Compound; Space group; System; Functional; Result
cubic Bi3In4; I-43d, cubic; (110) face; r2SCAN+rVV10; E_surf 0.54 J/m2
Ge6W8Mo3As6Te6Se2S14; P3; -; r2SCAN+rVV10; formation energy per atom -0.52 eV per atom
Cu3ZnS4; P-43m; -; anisotropic Eliashberg theory in r2SCAN; anisotropic Eliashberg Tc (r2SCAN) 1.3 K
Sc2VC2; P-3m1; -; DFT (r2SCAN); atomic volume 13.4 A^3/atom
tetragonal MoZrHf2O; P4/mmm, tetragonal; -; DFT (r2SCAN); magnetization M 0.00 μ_B/atom
tetragonal thulium disulfide; P4/nmm, tetragonal; -; r2SCAN+rVV10; atomic volume 18.7 A^3/atom
orthorhombic ordered GaSb0.5As0.5; Pna21, orthorhombic; -; r2SCAN+rVV10; magnetization M 0.00 μ_B/atom
tetragonal WSiO5; P4/n, tetragonal; -; a learned potential, harmonic, on a structure that the potential relaxed and DFT didn't; "lowest zone-center optical phonon frequency (MLIP, imaginary shown as negative) 93 cm⁻¹; highest Γ-point phonon frequency without LO-TO splitting (machine-learning potential) 1143 cm⁻¹; lowest vibrational wavenumber among modes that double the unit cell (machine-learned force field, negative when imaginary) 73 cm⁻¹; wavenumber of the largest imaginary mode from a machine-learned force field (written as negative, 0 if absent) 0 cm⁻¹; maximum phonon frequency (machine-learning potential) 1193 cm⁻¹; average vibrational frequency calculated with a machine-learned force field 486 cm⁻¹"
monoclinic SnBeAsP; Cc, monoclinic; -; hybrid DFT (HSE06); "calculated minimum direct band gap 1.54 eV; volumetric mass density 4.65 g/cm^3; energy above the convex hull of competing phases 10 meV/atom"
monoclinic Zn2CaSrO4; P21/c, monoclinic; -; hybrid DFT (HSE06); calculated band gap 3.88 eV
α-Sn4Ir; -; -; DFT (r2SCAN); bulk modulus B0 90 GPa
Ti2MoC3; Immm; -; DFT (r2SCAN); "volumetric mass density 6.23 g/cm^3; energy above the convex hull of competing phases 65 meV/atom; E_coh per atom 7.00 eV per atom; electronic density of states at the Fermi level N(EF) 0.31 per eV per atom"